Simulation summary

- decomposition of surface-bound HCOOH to surface-bound CHOH and O on Ru(0001) with 2.0 coadsorbed CH2CHCHCH2 per nm², cell cross-section 1.02 nm^2: r²SCAN+rVV10//rev-vdW-DF2 (remark: the same calculation in rev-vdW-DF2 missed its lab check on clean surfaces' barriers; any barrier to entering the layer is left out) energy of the activated complex relative to the reactant in the gas phase -0.21 eV